Computed values

Hf2NbGe2 in No. 127 | PBEsol | density of states within about 0.2 eV of the Fermi energy: 0.457 states/eV per atom
RuAg3Co2 in No. 156 | mTASK | density of states within about 0.2 eV of the Fermi energy: 0.547 states/eV per atom | DOS spin polarization near EF: -49.04 % | largest local spin magnetic moment μ_spin: 2.182 Bohr magnetons
NbSnPtS6 in No. 146 | optB88-vdW | density of states within about 0.2 eV of the Fermi energy: 0.406 states/eV per atom
AgAl4 in No. 166, -1.2% uniaxial strain along [1-100] | r²SCAN+SOC | density of states within about 0.2 eV of the Fermi energy: 0.290 states/eV per atom
1T-platinum ditelluride, +2% biaxial strain in the (0001) plane | HSE06 | density of states within about 0.2 eV of the Fermi energy: 0.302 states/eV per atom | mean carrier speed at the Fermi energy: 5.685 10⁵ m/s | total energy per atom referenced to zero strain: 10.64 meV atom⁻¹ | mean biaxial stress (tension positive): 3.441 GPa
V2WNb2 in No. 166 | LAK | density of states within about 0.2 eV of the Fermi energy: 1.242 states/eV per atom
Ca2Pd4As3Sb in No. 115, on the lattice of Ba2Pd4As3Sb | HSE12s | density of states within about 0.2 eV of the Fermi energy: 0.407 states/eV per atom
Pu4SeS3 in No. 221 | PBEsol+SOC | density of states within about 0.2 eV of the Fermi energy: 3.011 states/eV per atom | largest local spin magnetic moment μ_spin: 4.751 Bohr magnetons | largest orbital moment magnitude on any atom: 2.112 Bohr magnetons
TiNi2Pt in P4/mmm, -1.5% biaxial strain in the (001) plane | optB88-vdW (remark: doubtful: the average over energy may be far from the value at the Fermi level itself, and can even change the other way) | density of states within about 0.2 eV of the Fermi energy: 0.278 states/eV per atom
Sc2AuIn in No. 123 | r²SCAN | density of states within about 0.2 eV of the Fermi energy: 0.632 states/eV per atom | mean carrier speed at the Fermi energy: 4.130 10⁵ m/s
LaPdAl in No. 187 | rSCAN | density of states within about 0.2 eV of the Fermi energy: 0.766 states/eV per atom | mean carrier speed at the Fermi energy: 4.608 10⁵ m/s
PdRu5Ge3 in No. 38, on the lattice of PdPt5Ge3 | HSE06 | density of states within about 0.2 eV of the Fermi energy: 0.387 states/eV per atom | DOS spin polarization near EF: -13.76 % | largest local spin magnetic moment μ_spin: 2.098 Bohr magnetons
4H hexagonal silver, -3% uniaxial strain along [0001] | mBEEF | density of states within about 0.2 eV of the Fermi energy: 0.269 states/eV per atom | mean carrier speed at the Fermi energy: 14.12 10⁵ m/s
Ta2TiSiC4 in No. 156 | r²SCAN+rVV10 | density of states within about 0.2 eV of the Fermi energy: 0.457 states/eV per atom
silver indium telluride in No. 156 | LDA (remark: doubtful: the average over energy may be far from the value at the Fermi level itself, and can even change the other way) | density of states within about 0.2 eV of the Fermi energy: 0.192 states/eV per atom
VMo2 in No. 11 | MS0 | density of states within about 0.2 eV of the Fermi energy: 0.601 states/eV per atom | energy per atom referenced to the I4/mmm structure: 44.23 meV atom⁻¹